First-principles data

P42/nmc tetragonal HfO2, Ca on 3.12% of cation sites, compensating O vacancies on 1.56% of O sites, clamped to the polar phase's (001) plane at -1% biaxial strain, in its own lowest orientation, one quasi-random Hf31CaO63 cell by r2SCAN+rVV10 → mean Born charge of calcium 2.54 e, mean Born charge of hafnium 5.25 e, mean Born charge of oxygen -2.62 e